- Ga5Mn2V in I4/mmm: r2SCAN meta-GGA avg. Bader charge (V) 0.84 e, avg. Bader charge (Mn) 0.30 e, avg. Bader charge (Ga) -0.29 e
- Y2La2S3 in C2/m: r2SCAN+rVV10 worst-axis resistivity scaling figure of merit ρ0 × λ 37.4 ×10⁻¹⁶ Ω m²
- MgMnPa2O8 in C2: r2SCAN meta-GGA net magnetization 0.00 Bohr magnetons per atom
- C16H18NPS2 in P-1: r2SCAN+rVV10 shifted to the HSE06 gap refractive index extrapolated to infinite wavelength 1.82, clamped-ion dielectric permittivity ε(∞) 3.32, refractive index at a wavelength of 589 nm 1.88, long-wavelength birefringence 0.186, Δn(589 nm) 0.218, reciprocal dispersive power 21
- Ni9NbMg2 in P4/mmm: r2SCAN meta-GGA heat of formation -0.14 eV per atom
- TlLi2NaBr6 in R3: r2SCAN+rVV10 electron density-of-states effective mass 0.80 m0, electron effective density of states (Nc) at 300 K 1.8e+19 per cm³, energy separation to the next conduction band 4.16 eV, effective mass (holes) 3.3 m0, density of states effective mass of holes 9.0 m0, effective density of states for holes at T = 300 K 6.7e+20 per cm³
- Sr3PdIn3Sn2 in P-62m: r2SCAN meta-GGA worst-axis resistivity scaling figure of merit ρ0 × λ 27.9 ×10⁻¹⁶ Ω m²
- CuPd3Ca2Si4 in P-4m2: r2SCAN meta-GGA average volume per atom 17.2 Å³ per atom
- KCrSe2O8 in C2/m: r2SCAN meta-GGA electron density-of-states effective mass 3.4 m0, electron effective density of states (Nc) at 300 K 1.6e+20 per cm³, gap to the next-higher conduction band in the same spin channel 0.08 eV, effective mass (holes) 7.8 m0, density of states effective mass of holes 8.8 m0, effective density of states for holes at T = 300 K 6.5e+20 per cm³
- ZnIn2S4 in R3m: r2SCAN with spin–orbit coupling energy separation of the spin-split valence bands 0.00 meV, magnitude of the conduction-band spin splitting 0.00 meV
- Sn2AlV12Sb in Pmmm: r2SCAN meta-GGA V 3d orbital occupancy per atom 4.0, barycentre of the filled part of the V 3d band referenced to the Fermi energy -1.38 eV, Al 3p orbital occupancy per atom 2.6, barycentre of the filled part of the Al 3p band referenced to the Fermi energy -2.51 eV, Sn 5s orbital occupancy per atom 1.3, barycentre of the filled part of the Sn 5s band referenced to the Fermi energy -8.61 eV
- C28H32B2N8O2S4U in P-1: r2SCAN+rVV10 E(VB) − E(VB−1) 0.08 eV
- Al4AuPd in P4/mmm: r2SCAN meta-GGA wavelength of the reflectance dip 460 nm, reflectivity at the dip wavelength 16 %
- MnBa2S3 in Pnma: r2SCAN+rVV10 net magnetization 0.00 Bohr magnetons per atom
- Ag7Zn2Al2 in Imm2: r2SCAN meta-GGA ε″ (interband, 3 eV) 10, ε″ (interband, 5 eV) 2.9
- Mg3AgZn8 in P3m1: r2SCAN meta-GGA heat of formation -0.14 eV per atom